Simulation summary

At the DFT-PBEsol level, a neutral interstitial hydrogen atom (H_i) in rhombohedral CuCrS2 in R3m (28-atom cell) shows a total spin moment per cell of 20 μB and a largest atomic spin magnetic moment of 2.796 μB. According to DFT-PBEsol, lead on the gallium site (Pb_Ga) (site 1 of 2) in trigonal In2GaP3 in P3m1 (1 in 6) (remark: doubtful) has a total spin moment per cell of 0.109 μB and a largest atomic spin magnetic moment of 0.014 μB.